Ca4Pu3RuN8 (space group R-3m, No. 166) by r2SCAN meta-GGA → sizes of spin moments (with spin-orbit coupling, Pu) 3.20 μB, sizes of spin moments (with spin-orbit coupling, Ru) 0.32 μB, sizes of spin moments (with spin-orbit coupling, N) 0.15 μB, net spin moment (with spin-orbit coupling) 9.58 μB per formula unit
BiFeSbO6 (space group P-3, No. 147) by r2SCAN+U → sizes of spin moments (with spin-orbit coupling, Fe) 3.92 μB
U3Si2 (space group P4/mbm) by r2SCAN meta-GGA → sizes of spin moments (with spin-orbit coupling, U) 1.91 μB
BaPu2Se4 (space group Cmcm, No. 63) by r2SCAN+rVV10 → sizes of spin moments (with spin-orbit coupling, Pu) 4.60 μB, net spin moment (with spin-orbit coupling) 4.85 μB per formula unit
BaOsO4I (space group C2/m, No. 12) by r2SCAN+rVV10 → sizes of spin moments (with spin-orbit coupling, Os) 0.27 μB
SrLaMnTaO6 (space group Pc, No. 7) by r2SCAN+U → sizes of spin moments (with spin-orbit coupling, Mn) 4.22 μB
K3MnU2Se6 (space group C2/m) by r2SCAN+rVV10 → sizes of spin moments (with spin-orbit coupling, Mn) 4.51 μB, sizes of spin moments (with spin-orbit coupling, U) 2.21 μB
Ce3PdPt2Sn3 (space group P-62m) by r2SCAN meta-GGA → sizes of spin moments (with spin-orbit coupling, Ce) 0.94 μB, net spin moment (with spin-orbit coupling) 3.21 μB per formula unit
Cs4NpF10 (space group I4/m, No. 87) by r2SCAN+U → sizes of spin moments (with spin-orbit coupling, Np) 0.89 μB, net spin moment (with spin-orbit coupling) 0.90 μB per formula unit
USnS3 (space group Pnma, No. 62) by r2SCAN+rVV10 → sizes of spin moments (with spin-orbit coupling, U) 1.76 μB, net spin moment (with spin-orbit coupling) 1.88 μB per formula unit
CsUSe2 (space group P63/mmc, No. 194) by r2SCAN+rVV10 → sizes of spin moments (with spin-orbit coupling, U) 2.52 μB, net spin moment (with spin-orbit coupling) 2.89 μB per formula unit
BaLaBiFeO6 (space group Cm, No. 8) by r2SCAN+U → sizes of spin moments (with spin-orbit coupling, Fe) 3.86 μB, net spin moment (with spin-orbit coupling) 4.12 μB per formula unit
SrFeSn(PO4)3 (space group R-3) by r2SCAN+U → sizes of spin moments (with spin-orbit coupling, Fe) 4.08 μB
Ni5Ir4 (space group I4/mmm, No. 139) by r2SCAN meta-GGA → sizes of spin moments (with spin-orbit coupling, Ir) 0.31 μB, net spin moment (with spin-orbit coupling) 4.48 μB per formula unit
Lu2CuPo2O6(SO4)2 (space group P-1, No. 2) by r2SCAN+U → sizes of spin moments (with spin-orbit coupling, Cu) 0.70 μB, net spin moment (with spin-orbit coupling) 1.00 μB per formula unit
CaCoTa2N4 (space group Cmcm, No. 63) by r2SCAN meta-GGA → sizes of spin moments (with spin-orbit coupling, Co) 1.53 μB
CuZnCr4Te8 (space group F-43m) by r2SCAN+rVV10 → sizes of spin moments (with spin-orbit coupling, Cr) 3.11 μB, net spin moment (with spin-orbit coupling) 11.72 μB per formula unit
AgZn2WO6 (space group P21/c, No. 14) by r2SCAN meta-GGA → sizes of spin moments (with spin-orbit coupling, Ag) 0.38 μB
Ba3In2NpO9 (space group P-3m1, No. 164) by r2SCAN meta-GGA → sizes of spin moments (with spin-orbit coupling, Np) 0.94 μB
CeHICl (space group P63mc, No. 186) by r2SCAN+rVV10 → sizes of spin moments (with spin-orbit coupling, Ce) 0.93 μB, net spin moment (with spin-orbit coupling) 0.99 μB per formula unit
SrAmTiO4 (space group I4mm, No. 107) by r2SCAN+U → sizes of spin moments (with spin-orbit coupling, Am) 5.77 μB
LiY2PtO6 (space group P21/c, No. 14) by r2SCAN meta-GGA → sizes of spin moments (with spin-orbit coupling, Pt) 0.19 μB
Cs3PuO4(OH)2·H2O (space group P21/c) by r2SCAN meta-GGA → sizes of spin moments (with spin-orbit coupling, Pu) 0.91 μB, net spin moment (with spin-orbit coupling) 0.96 μB per formula unit
Cs2NiPu3O12 (space group R-3m) by r2SCAN meta-GGA → sizes of spin moments (with spin-orbit coupling, Ni) 1.52 μB, net spin moment (with spin-orbit coupling) 5.82 μB per formula unit
YScTa2Ge2 (space group P4mm) by r2SCAN meta-GGA → sizes of spin moments (with spin-orbit coupling, Y) 0.17 μB, sizes of spin moments (with spin-orbit coupling, Sc) 0.33 μB, net spin moment (with spin-orbit coupling) 1.26 μB per formula unit
Li4CrVTe2O12 (space group P1) by r2SCAN meta-GGA → sizes of spin moments (with spin-orbit coupling, Cr) 2.35 μB, net spin moment (with spin-orbit coupling) 3.00 μB per formula unit
K3Sc2PaSe6 (space group C2/m, No. 12) by r2SCAN+rVV10 → sizes of spin moments (with spin-orbit coupling, Sc) 0.17 μB, sizes of spin moments (with spin-orbit coupling, Pa) 0.99 μB
RbCdPuS3 (space group P21/m, No. 11) by r2SCAN+rVV10 → sizes of spin moments (with spin-orbit coupling, Pu) 4.52 μB, net spin moment (with spin-orbit coupling) 4.85 μB per formula unit
Fe3Ni4Pt4 (space group Immm) by r2SCAN meta-GGA → sizes of spin moments (with spin-orbit coupling, Fe) 3.26 μB, sizes of spin moments (with spin-orbit coupling, Ni) 0.85 μB, sizes of spin moments (with spin-orbit coupling, Pt) 0.36 μB, net spin moment (with spin-orbit coupling) 13.97 μB per formula unit
Sc3Np(BO3)4 (space group R3, No. 146) by r2SCAN+U → sizes of spin moments (with spin-orbit coupling, Np) 3.41 μB, net spin moment (with spin-orbit coupling) 3.88 μB per formula unit
Tl2PuCl6 (space group C2/m, No. 12) by r2SCAN+U → sizes of spin moments (with spin-orbit coupling, Pu) 3.68 μB, net spin moment (with spin-orbit coupling) 3.85 μB per formula unit
ScTiNiIr (space group F-43m, No. 216) by r2SCAN meta-GGA → sizes of spin moments (with spin-orbit coupling, Ni) 0.57 μB